Formula & Theory & Nearest Ta neighbor distance at the minimum-energy binding site [angstrom] & Height h at the preferred adsorption site, above the top atom of the clean surface [angstrom] & Bader charge at the most stable site [e] & Size of the adatom's Hirshfeld spin moment at its lowest-energy binding site [μ_B] \\
\hline
isolated S adatom on Ta(100) & r2SCAN+rVV10 & 2.56 & 1.13 & -1.30 & 0.00 \\